First-principles data

When ErNiB₄ in Pbam is calculated with r2SCAN (remark: 4f levels left out), the calculated E_g is 0.00 eV.

We ran HSE06 on the (100) facet of Cu₅Sc₅O₁₃ in P1 (Cu termination above O, from the bulk band edges) and found that its IP is 5.68 eV.

We ran r2SCAN+rVV10 on Ti₂PdBi in P-3m1 and found that its energy of exfoliation is 26.7 meV Å⁻², its E_exfol/atom is 58 meV per atom, its exfoliation energy relative to a lower-energy bulk stacking is 27.0 meV Å⁻², its density of states D(E_F) of the free-standing layer is 0.36 per eV per atom and its work function W of the 2D sheet is 4.50 eV.

We ran DD-RSH-CAM on Zr on Zn's site in ZnInGaO4 in R3m (remark: further charges may be stable) and found that its E(2+/1+) - E_VBM is 4.36 eV, its E_CBM - E(2+/1+) is 0.11 eV, its E(1+/0) - E_VBM is 4.44 eV and its E_CBM - E(1+/0) is 0.03 eV.